{"compound": "amorphous SiO2 with 4.1 OH per nm²", "system": "reaction O-H* + InCp → O-In* + CpH (InCp = (cyclopentadienyl)indium), 1.45 nm² cell, gas at 10 Pa", "method": "transition-state theory on HSE06-D3(BJ)//r2SCAN+rVV10", "remark": "not checked against measurements; one patch of a glass that a learned potential made; the slab has a lower form", "Arrhenius activation energy of desorption of the gaseous product (250 °C) [eV]": 0.48, "log10 of the rate constant of desorption of the gaseous product in s⁻¹ (250 °C)": 11.2}